Calculated properties

| crystal | case | functional | remark | result |
|---|---|---|---|---|
| amorphous HfO2 surface with an OH density of 6.7 nm⁻² | reaction O-H* + HfCp2Me2 → O-Hf(C5H5)Me2* + CpH (HfCp2Me2 = bis(cyclopentadienyl)dimethylhafnium) at a full inhibitor layer of acetic acid (bound by AcOH + OH* → C2H3O2* + H2O; 6.7 per nm²), less one molecule per cell,, 1.19 nm² supercell | r2SCAN+rVV10 | not checked against measurements; a surface atom is drawn up, over an unknown barrier; from a constrained structure, not a true saddle; one patch of a glass that a learned potential made | transition-state level, with the zero of energy at the separated reactants 1.73 eV; activation energy Ea referenced to the adsorbed state 2.46 eV; inhibitor-induced shift in transition-state energy (inhibited minus uninhibited surface, each at its best site) 1.76 eV |
| amorphous-phase Zn2SiO4 | reaction Si-O + H2O → Si-OH + H-O of one molecule with one Si-O bond, for cleavage of one typical Si–O bond of length 1.66 Å, Si center bound to 4 O, departing O bound to 2 Si and 1 Zn, angles at O of 120° and 121° to the bond | r2SCAN on r2SCAN+rVV10 geometries | barely checked against measurements; a learned potential made the glass; other bonds change too; probably about 0.2 eV too low, to judge by coupled cluster on molecules; the search is unsure in glasses with a metal; the highest of 2 saddles; includes a lasting rearrangement of the glass | energy of the transition state with respect to the separated reactants (free molecule and glass) 1.68 eV |
| TiN(100) (clean surface) | reaction MoCl5 → MoCl4* + Cl* at a full inhibitor layer of CF3COOH (bound by CF3COOH → C2O2F3* + ½ H2; 5.6 per nm²), less one molecule per cell,, 1.78 nm² supercell | rev-vdW-DF2//r2SCAN+rVV10 | not checked against measurements | transition-state level, with the zero of energy at the separated reactants -0.78 eV; inhibitor-induced shift in transition-state energy (inhibited minus uninhibited surface, each at its best site) 4.05 eV; energy change of reaction from isolated reactants to adsorbed products -0.85 eV |
| amorphous Al2O3 with 7.2 OH per nm² | reaction O-H* + MoCl5 → O-MoCl4* + HCl at a full inhibitor layer of methanethiol (bound by MeSH + OH* → CH3S* + H2O; 4.5 per nm²), less one molecule per cell,, 1.11 nm² cell | rev-vdW-DF2//r2SCAN+rVV10 | not checked against measurements; an unconfirmed saddle; one patch of a glass that a learned potential made; the slab has a lower form | transition-state level, with the zero of energy at the separated reactants 0.50 eV; activation energy Ea referenced to the adsorbed state 2.03 eV; inhibitor-induced shift in transition-state energy (inhibited minus uninhibited surface, each at its best site) 1.51 eV |
| amorphous SiO2 surface with an OH density of 4.1 nm⁻² | reaction O-[C4H12NSi]* + MoCl5 → O-MoCl4* + [C4H12NSi]Cl at a full inhibitor layer of bis(dimethylamino)dimethylsilane (bound by SiMe2(NMe2)2 + H* → SiC4H12N* + C2H7N; 2.1 per nm²), 1.45 nm² supercell | rev-vdW-DF2//r2SCAN+rVV10 | not checked against measurements; one patch of a glass that a learned potential made; the slab has a lower form | transition-state level, with the zero of energy at the separated reactants 1.82 eV; activation energy Ea referenced to the adsorbed state 2.67 eV; energy change of reaction from isolated reactants to adsorbed products 0.23 eV; reaction energy to the fully separated products, referenced to the separated reactants 0.51 eV |
| clean iridium (111) surface | reaction Ru(tmm)(CO)3 → Ru(tmm)(CO)2* + CO* (Ru(tmm)(CO)3 = tricarbonyl(trimethylenemethane)ruthenium), 1.02 nm² supercell | RPBE//r2SCAN+rVV10 | r2SCAN+rVV10 missed its lab check on barriers | transition-state level, with the zero of energy at the separated reactants -0.46 eV |
| clean copper (111) surface | reaction RuO4 → RuO4* (between the inhibitors) at a full inhibitor layer of trichloro(propyl)silane (bound by Si(nPr)Cl3 → SiC3H7Cl2* + Cl*; 2.0 per nm²), 1.48 nm² supercell | optB88-vdW//r2SCAN+rVV10 | not checked against measurements; the inhibitors move aside, over an unknown barrier; the top may be a constrained point on the way into the layer | transition-state level, with the zero of energy at the separated reactants -0.41 eV; activation energy Ea referenced to the adsorbed state 0.27 eV |
| Cl-terminated Si(100)-(2×1), one Cl per dimer atom | etch step (*Si)2SiCl2 + Cl(g) → (*Si)SiCl3 + *Si• (Cl• breaking the Si-Si back bond; once the site has reacted with 1 Cl2), 1.18 nm² surface cell | r2SCAN+rVV10 | this method missed its lab check on barriers; includes the strain of a crowded layer; semilocal DFT tends to lower or remove radicals' barriers; the path was followed in a higher electronic state; the saddle may be that of another motion; without the halogen atom's spin-orbit coupling | relative energy of the transition state, with the separated reactants as zero -0.32 eV |